Task: estimate the MACE-MPA-0 (machine-learned potential) result for the S_{N} defect (site 1 of 2) in Ga5AlN2As4 [No. 8] (1 in 6).
Answer: substitutional energy -1.31 eV

Task: estimate the r2SCAN+rVV10 result for Al substituting for Pt in Ca2Pt3Sn [R-3m] (1 in 12).
Answer: substitutional energy 0.47 eV

Q: What does r2SCAN+D3(BJ)-ATM+SOC give for the P_{N} defect in Ba2IrAgN [No. 123] (1 in 6) (remark: doubtful: it includes the strain energy of another functional's geometry)?
A: The substitutional energy is 0.43 eV.

Q: What does SevenNet-0 (machine-learned potential) give for N substituting for O (6-fold site) in La2CuO4 [Cmce] (1 in 16)?
A: The substitutional energy is 3.69 eV.

Q: What does LDA give for the Sb_{Bi} defect in A15 Nb3Bi (1 in 8) (remark: doubtful: it includes the strain energy of another functional's geometry)?
A: The substitutional energy is -1.22 eV.

Q: What does PBEsol give for the Ti_{Hf} defect (14-fold site) in Ti2Ni-type Hf2Pt (1 in 16)?
A: The substitutional energy is 0.23 eV.

Task: estimate the optB86b-vdW result for the Tl_{In} defect in Mg4Ag3In [No. 123] (1 in 4) (remark: doubtful: it includes the strain energy of another functional's geometry).
Answer: substitutional energy 0.17 eV

Q: What does MACE-MPA-0 (machine-learned potential) give for the In_{Rh} defect in BaSr2RhO5 [No. 71] (1 in 4)?
A: The substitutional energy is -1.13 eV.

Task: estimate the MACE-MPA-0 (machine-learned potential) result for the Ag_{Cu} defect (site 1 of 3) in Ca3Cu4 [No. 148] (1 in 16).
Answer: substitutional energy -0.28 eV

Task: estimate the r2SCAN-L result for the P_{Sb} defect in lithium thioantimonate (Li3SbS4) [No. 121] (1 in 8) (remark: doubtful: it includes the strain energy of another functional's geometry).
Answer: substitutional energy -0.56 eV

Task: estimate the HSE06 result for Mo substituting for Si in monoclinic Cu2SiS3 [Cc] (1 in 6) (remark: doubtful: it includes the strain energy of another functional's geometry).
Answer: substitutional energy 1.13 eV

Q: What does SevenNet-0 (machine-learned potential) give for the Mn_{Cr} defect in CrCu7 [No. 225] (1 in 4)?
A: The substitutional energy is -0.26 eV.